{"compound": "SrCu2Se2", "space_group": "Fddd", "method": "r2SCAN", "cell volume per atom [Å3/atom]": 21.5}